Computed values

We ran PBEsol+DMFT at 600 K, paramagnetic on LiMn$_2$N$_3$ (space group Cmc2$_1$) (double counting: following, bands: pbesol, kelvin: 600) and found that its paramagnetic DMFT band gap is 0.0 eV, its maximum persistent local moment μ$_{loc}$ (one Cartesian component, paramagnetic DMFT) is 1.90 Bohr magnetons and its largest instantaneous local magnetic moment along one axis from DMFT is 2.61 Bohr magnetons.
When Ga$_3$TiO$_6$ (space group Cmcm) is calculated with r2SCAN+U, the ρ is 4.68 g/cm³ and the ΔE vs. competing phases is 15 meV/atom.